Calculated properties

compound  space group  case  functional  remark  result
tetragonal Cu₂MgGeSe₄  No. 121  -  DFT (r2SCAN)  -  average electronic contribution to the dielectric constant 9.51
Sc5Sb4Te  I4/m  -  r2SCAN+rVV10  -  one-dimensional r.m.s. amplitude of vibration of scandium atoms at 0 K 0.049 Å; one-dimensional r.m.s. amplitude of vibration of antimony atoms at 0 K 0.037 Å; one-dimensional r.m.s. amplitude of vibration of tellurium atoms at 0 K 0.037 Å
orthorhombic K₂SiAs₂  No. 72  evaluated at temperature T = 300 K  r2SCAN+rVV10  -  phonon thermal conductivity 1.8 W/m-K; isotopically pure lattice thermal conductivity 1.8 W/m-K; κ_lat (grain size 100 nm) 1.4 W/m-K; lattice component of thermal diffusivity 1.3 mm²/s; constant-volume heat capacity 1.33 MJ/(m³ K); mode-heat-capacity-weighted average anharmonic linewidth as a percentage of frequency 2.4
tetragonal BaAl₂Te₄  No. 125  evaluated at temperature T = 300 K  r2SCAN+rVV10  -  κ_lat (a axis) 1.5 W/m-K; b-axis lattice thermal conductivity 1.5 W/m-K; lattice thermal conductivity along [001] 3.2 W/m-K
hexagonal YNiP  No. 194  -  DFT (r2SCAN)  -  phonon cutoff frequency 381 cm⁻¹; phonon band centre 206 cm⁻¹; Θ_D from the first moment of the phonon DOS 394 K; widest phononic band gap 93 cm⁻¹; zero-point vibrational energy 38.2 meV atom⁻¹; specific heat at constant volume at 298 K 0.382 J g⁻¹ K⁻¹
monoclinic Cs₂Li₂ThTe₄  No. 12  -  r2SCAN+rVV10  -  first moment of the normalized cesium partial phonon density of states 55 cm⁻¹; first moment of the normalized lithium partial phonon density of states 296 cm⁻¹; first moment of the normalized thorium partial phonon density of states 89 cm⁻¹; first moment of the normalized tellurium partial phonon density of states 88 cm⁻¹
χ-WCo₃  -  -  DFT (r2SCAN)  -  one-dimensional r.m.s. amplitude of vibration of tungsten atoms at 298 K 0.053 Å; one-dimensional r.m.s. amplitude of vibration of cobalt atoms at 298 K 0.057 Å
monoclinic SrMg₂Ga₂N₄  No. 8  -  DFT (r2SCAN)  signs depend on the cell's orientation  second-order non-linear optical coefficient d13 7.56 pm/V; second-order non-linear optical coefficient d11 6.19 pm/V; second-order non-linear optical coefficient d12 -6.01 pm/V; second-order non-linear optical coefficient d31 -2.06 pm/V; second-order non-linear optical coefficient d33 -1.80 pm/V; second-order non-linear optical coefficient d32 1.30 pm/V